Calculated properties

## Hf0.5Zr0.5O2 (Pca2₁) doped with Ce at 6.25% of the cation sublattice, (111) film, -1% biaxial strain, Hf15Zr15Ce2O64 SQS cell, homogeneous polarization switching via the tetragonal phase
r2SCAN+rVV10 results
remark: this method missed its lab check; real films switch at far lower fields
intrinsic switching field from the maximum slope of the energy path, forward: 11.2 MV/cm
backward intrinsic coercive field (maximum-slope estimate from the switching path): 12.0 MV/cm

## a-InGaO (In:Ga = 3:1), O atom (bonded to 3 In and 1 Ga; 3.64 Å from the defect) at interstitial H (charge -1; as a hydroxyl; nearest metals In at 2.5 Å, In at 2.5 Å, In at 2.8 Å, In at 3.0 Å and In at 3.1 Å)
DFT-r2SCAN results
remark: such values missed their lab check; a learned potential made the glass; it may ionize in a larger cell; metals trap two of the electrons, and in HSE06 such forms are almost never as stable as charge +1; includes a lasting rearrangement of the glass
¹⁷O quadrupole coupling C_Q (eQV_zz/h): -2.38 MHz
EFG asymmetry parameter η: 0.64

## trisilylamine adsorbed on fluorinated monoclinic ZrO2(-111), with 18.0 F per nm², coverage 0.75 per nm², intact
HSE06-D3//r2SCAN+rVV10 results
remark: not checked against measurements; the surface is metastable, as it has a lower form; a bond of the surface opens
electronic adsorption energy ΔE_ads, exothermic negative: -0.89 eV

## PF3 on Mo(110)
rev-vdW-DF2 results
remark: this method missed its lab check on binding energies
Gibbs adsorption energy within the harmonic approximation at 200 °C and 10 Pa: -0.29 eV
Gibbs adsorption energy within the harmonic approximation at 300 °C and 10 Pa: -0.04 eV
Gibbs adsorption energy within the harmonic approximation at 400 °C and 10 Pa: 0.20 eV

## low-density non-crystalline InGaZnO4 (mass density 4.75 g/cm³), O atom (bonded to 1 In and 2 Zn; 3.60 Å from the defect) at an O vacancy holding one H (charge +1; as H on metal; the missing O was bonded to 2 In and 1 Ga; nearest metals Ga at 1.7 Å, In at 2.1 Å, Zn at 3.3 Å, In at 3.4 Å and In at 3.6 Å)
HSE06 on r2SCAN geometries results
remark: such values missed their lab check; a learned potential made the glass; includes a lasting rearrangement of the glass
¹⁷O quadrupole coupling C_Q (eQV_zz/h): 3.82 MHz

## RuCp2 adsorbed on fluorinated α-Al2O3(0001), with 15.3 bridging F per nm², undissociated, 0.73 molecules/nm²
rev-vdW-DF2//r2SCAN+rVV10 results
remark: not checked against measurements
electronic adsorption energy ΔE_ads, exothermic negative: -0.35 eV

## GaAl7N8 (space group Cm, monoclinic), Er_Ga defect, ordered alloy phase, chemical potential of erbium set to 0 eV and of gallium to 0 eV, measured from their elemental values
r2SCAN with HSE06 band edges + a polaron self-interaction correction results
remark: the guest's 4f shell is frozen; not checked against measurements
defect formation energy at the valence band maximum (q = +1): -0.97 eV

## second transition state in the aqueous cleavage of the Si-Si bond of Si(SiH3)(OH)2-SiH3 (a cluster model of silicon) by HF with H3O⁺, 3 further explicit waters, etchant at 1 mol/L, its parts already together, associative path; at this point: Si-Si breaks and 2 H transfers
ωB97M-V/SMD//B3LYP-D4 results
Si-Si WBO (bond to leaving group): 0.09
central Si atomic charge (IAO): 1.53 e
intrinsic atomic orbital (IAO) charge of the departing silicon: -0.28 e